r2SCAN on r2SCAN+rVV10 geometries predicts that a free-standing (011) film of 8 cation layers cut from polar orthorhombic (Pca21) HfO2 (polar axis c, with 5 H2O taken up on each face per 37 Å² cell) (remark: not checked against measurements; some molecules are loosely bound and turn easily; sensitive to the arrangement of H) has a vacuum-level shift on going from the negatively to the positively polarised face of -2.50 eV.
r2SCAN on r2SCAN+rVV10 geometries predicts that an unsupported 8-cation-layer (101) slab cleaved from ferroelectric o-ZrO2 (Pca21) (bulk P ∥ c, 1 HCl/face taken up in a 37 Å² cell, P+ and P− faces as cut) (remark: not checked against measurements; the film left that phase as it relaxed, and what it became depends on the search; sensitive to the arrangement of H) has a vacuum-level shift on going from the negatively to the positively polarised face of 0.79 eV.
LDA on r2SCAN+rVV10 geometries predicts that an unsupported 10-cation-layer (011) slab cleaved from ferroelectric o-Hf0.5Zr0.5O2 (Pca21) (polar c axis, layer-by-layer Hf/Zr ordering, no adsorbates) (remark: not checked against measurements; it may have no barrier to the lower form; only metastable) has a vacuum-level shift on going from the negatively to the positively polarised face of -2.22 eV.